DFT results

Ti2SSe2Te (P-3m1), P substituting for Se (site 1 of 2), 25% P; PBE+D3(BJ) (remark: doubtful); N(E) within ~0.4 eV of EF: 0.646 states/eV per atom